formula	space group	system	theory	remark	average electron effective mass [m₀]
TiSiC2	R3m, no. 160	-	DFT-r2SCAN	-	0.71
CdSnSi2O7	C2, no. 5	biaxial ε_∥ = +1.5%, (001) plane	DFT-PBEsol	-	0.34
InGa2N3	Cm, no. 8	biaxial ε_∥ = +2%, (100) plane	DFT-PBE	-	0.07
rhombohedral potassium niobate	R3m, no. 160	biaxial ε_∥ = -0.8%, (0001) plane	DFT-PBE	-	0.84
hexagonal InGaO3	-	+2% biaxial strain parallel to (0001), zero out-of-plane strain	rev-vdW-DF2	-	0.17
YAlN2	R3m, no. 160	-	DFT-PBEsol	-	0.25
WMoS2Se2	Pm, no. 6	biaxial ε_∥ = +1.5%, (001) plane	r2SCAN+D3(BJ)	doubtful	0.57
SnPt2S6	P-31m, no. 162	biaxial ε_∥ = +1%, (0001) plane	rev-vdW-DF2	-	0.80
Pb2ScTaO6	Amm2	-	DFT-PBE	doubtful	0.36
hafnium titanate	P2_1/m, no. 11	-	DFT-r2SCAN	doubtful	2.75
mercury thiogallate	Ama2, no. 40	-	GLLB-SC	-	0.24
h-BN	P63/mmc	-1.5% uniaxial strain along [1-100]	GFN1-xTB (tight binding)	-	0.71
KNaNiF4	Fmm2, no. 42	biaxial ε_∥ = -1.5%, (001) plane	DFT-PBE	-	7.50
Sn5Ge3O8	Cm, no. 8	-	rev-vdW-DF2	-	0.38
YLuF6	P2/m, no. 10	-	DFT-PBEsol	-	0.54
Sb2AsPS8	-	nanosheet	DFT-PBEsol	-	0.42
Ba2TiSnO6	P4/mmm, no. 123	under uniaxial strain of +2% in the [001] direction	DFT-PBEsol	-	0.39
Ga3AlB2N6	Cm, no. 8	pressure: 12 GPa	DFT-r2SCAN	-	0.44
Sc2InAlO6	R3, no. 146	-	DFT-PBE	-	0.52
Sc2Ge2Se5	P-3m1, no. 164	-	DFT (LDA)	-	0.23
CsCuCl3	C2221	+1% biaxial strain in the (001) plane, other dimensions held	BLYP+D3	doubtful: the gap is so narrow that the bands may be inverted	3.74
H4MgO2BrCl	Cm, no. 8	using the H4MnO2BrCl cell parameters	DFT-PBE	-	0.40
CsLuC2O6	C2/c	-1% uniaxial strain along [100]	DFT-r2SCAN	-	1.05
Ba2ZrTiO6	Fm-3m	at 10 GPa	DFT (LDA)	-	0.56
MgZn3O4	P3m1	-	DFT-r2SCAN	-	0.24
HfGeO4	P-4m2	-	DFT-PBE	-	0.24
La3Ti2N3O4	I-4m2, no. 119	-	vdW-DF-cx	-	0.43
Cu2GaAlO4	P-3m1, no. 164	under uniaxial strain of -1% in the [11-20] direction	revTPSS	-	0.54
ZrTiN2O	Cc, no. 9	biaxial ε_∥ = -2%, (001) plane	DFT-PBE	-	1.16
Mg3ZnSi2O8	R-3m, no. 166	-	mBJ	-	0.42
GeSi4C5	R3m	-	GFN1-xTB (tight binding)	-	0.57
BaFe2ZrO6	R3	-	DFT-PBE	doubtful	7.09